ωB97M-V/SMD//B3LYP-D4 with no outer waters gives aqueous [Sn(C2H3O2)(OH)5]²⁻ (octahedral, singlet, ligand bound by 1 carboxyl O; ligand, in any protonation state: acetate) an intrinsic atomic orbital (IAO) charge of the Sn atom of 1.90 e, an intrinsic atomic orbital charge on the acetate ligand of -0.69 e, a mean q_IAO per OH ligand of -0.64 e and an intrinsic atomic orbital (IAO) charge of the most positive hydrogen of 0.375 e.
PBEsol (partly with r2SCAN force constants) + T-matrix and Boltzmann transport gives a hydrogen dopant on a nitrogen site in β-N4Si3 (P63/m, #176) (N(2c) site on the threefold axis, neutral, off-center H, directionally averaged) (remark: the same calculation in r2SCAN missed its lab check; rough, as it's largely extrapolated to long waves; this method makes the pure crystal's conductivity far too high; rough, as an atom is too loosely held to be harmonic) a κL at 300 K with 1 × 10²¹ defects/cm³ of 19.9 W/m-K.
scalar-relativistic ωB97M-V predicts that the isolated neutral Li–Mn diatomic system (lowest-energy state found, with respect to the isolated atoms) (remark: not checked against measurements) has an E_int at R = 0.7 Å of 65.83 eV, an E_int at R = 0.8 Å of 40.05 eV, an E_int at R = 0.9 Å of 24.71 eV, an E_int at R = 1 Å of 15.84 eV, an E_int at R = 1.1 Å of 10.79 eV and an E_int at R = 1.2 Å of 7.931 eV.
PBE0-D3(BJ) predicts that the gas-phase reaction cyclo[CH(SiCl3)CHCHCHCH] → Cp + SiCl3 (remark: not checked against measurements) has a molar reaction enthalpy at 298 K of 302.2 kJ/mol and a ΔS_rxn (298 K, 1 bar) of 194 J/(mol K).
r2SCAN+rVV10 gives unsupported single-layer h-BN containing one B monovacancy (V_B) with a single N atom on it (remark: barely checked against measurements) a binding energy Eb at the lowest-energy site (with respect to the isolated atom, positive for binding) of 8.09 eV, an energy relative to ½ N2 (at its deepest site) of -3.31 eV and an energy relative to an adatom on the pristine sheet (at its deepest site) of -7.91 eV.
r2SCAN ΔSCF on r2SCAN+rVV10 geometries gives a surface Zn atom (bonded to 3 O, and to O of the adsorbate; 1.6 Å below the adsorbate-free surface's top heavy atom) beside intact adsorbed EtOH on bare amorphous InGaZnO4 (coverage 0.86 per nm²) (remark: its lab check passed, but had no case like this; one small patch, and a learned potential made the glass) a Zn 2p3/2 core-level shift with respect to the substrate line of 0.33 eV, a Zn 2p3/2 initial-state shift vs. the substrate line of 0.13 eV and a final-state component of the Zn 2p3/2 CLS (referenced to the substrate line) of 0.20 eV.
ωB97M-V//ωB97X-D3(BJ) gives the gas-phase dissociative ionization e⁻ + EtCOOH → CH3CH2CO2⁺ (rearranged) + H + 2 e⁻ (parent molecule: propionic acid) a thermodynamic threshold (T = 0 K) of 11.62 eV.
r2SCAN on r2SCAN+rVV10 geometries gives a surface Si atom (bonded to 2 Si, and to F and N of the adsorbate; 0.5 Å above the adsorbate-free surface's top heavy atom) beside reacted NF3 (split into F2N (on Si) and F (on Si)) on hydrogen-passivated Si(111) surface with one H per outermost Si atom (surface coverage 0.87 nm⁻²) (remark: other products may be lower) a ground-state Bader charge of Si of 1.35 e and a Bader charge on Si in the core-hole state, including the charge of the hole of 0.69 e.
r²SCAN gives interstitial H next to interstitial O in hexagonal La2O3 (P-3m1) (charge -1, on the O site with 6 La at 2.73 Å) (remark: such values missed their lab check, which had only other elements) a ΔEB(La 3d) relative to the perfect crystal (initial state, mean of 4 atoms 2.8 Å from the defect centre) of -0.15 eV, a ΔEB(La 3d) relative to the perfect crystal (initial state, mean of 2 atoms 2.9 Å from the defect centre) of -0.54 eV and a ΔEB(La 3d) relative to the perfect crystal (initial state, mean of 2 atoms 5.3 Å from the defect centre) of -0.20 eV.
HSE predicts that rocksalt HgTe (geometry optimized at the r²SCAN level) (remark: without dispersion, so weakly bound layers or chains may lie too far apart; the lattice has imaginary phonons at 295 K in one or more functionals) has a Fermi velocity averaged over the Fermi surface of 9.45 ×10⁵ m/s.
r²SCAN gives an In atom (bonded to 5 O; 3.63 Å from the defect) at an O vacancy (charge 0; the missing O was bonded to 3 In; nearest metals In at 1.8 Å, In at 2.3 Å, In at 2.3 Å, In at 3.1 Å and In at 3.6 Å) in a-InGaZnO (In:Ga:Zn = 10:1:1) (remark: such values missed their lab check, which had only other elements; a learned potential made the glass; it may ionize in a larger cell) a QCC C_Q for In-115 of -125 MHz and an EFG asymmetry parameter η of 0.37.
PBE0-D3(BJ) gives the gas-phase reaction SbH2(OEt) → SbH3 + MeCHO an imaginary frequency of the transition state (absolute value) of 895 cm⁻¹, a C-H distance of the breaking bond at the TS of 1.385 Å, a Sb-O distance of the breaking bond at the TS of 2.311 Å and a TS Sb-H bond distance (bond being made) of 1.890 Å.
r2SCAN-D4//ωB97X-D3(BJ) gives the gas-phase dissociative electron attachment e⁻ + Hf(CH2SiMe3)Cl3 → Hf(CH2SiMe3)Cl2 + Cl⁻ (remark: not checked against measurements) a thermodynamic threshold (T = 0 K) of 1.83 eV.
optB86b-vdW on r2SCAN geometries predicts that an aluminum dopant on a nitrogen site in cubic HfN (Fm-3m, #225) (remark: not checked against measurements) has an E_sol(Al) vs. bulk Al and N2 of 8.40 eV.
ωB97M-V//r2SCAN+rVV10 gives the reaction Ti* + ZrCl4(g) → [1 Zr in Ti's place]* + TiCl4(g) at a top Ti atom (originally bonded to 5 O) on bare r-TiO2(110) (r = rutile) (1.15 nm² surface cell) (remark: not checked against measurements; sensitive to the slab's thickness) an energy of reaction for the conversion of 0.08 eV.
r2SCAN with spin–orbit coupling gives tetragonal H4HfV2 (I41/a, #88) (geometry optimized at the r²SCAN level) an a-axis ρ₀λ figure of merit in the constant-mean-free-path approximation of 13.2 ×10⁻¹⁶ Ω m², a (ρ₀λ)_c, constant mean free path of 18.3 ×10⁻¹⁶ Ω m² and a ρλ product (constant mean free path, from the direction-averaged conductivity) of 14.6 ×10⁻¹⁶ Ω m².